Within rev-vdW-DF2, Rh(MeCp)(chd) adsorbed on Rh(111) precovered with 7.6 CO per nm² (1.57 nm² cell, chd: 1,3-cyclohexadiene) is found to have a shortest bond from adsorbate C to surface Rh of 2.27 Å, a longest Rh-C bond length within the adsorbate of 2.39 Å and a longest C-C bond length within the adsorbate of 1.54 Å.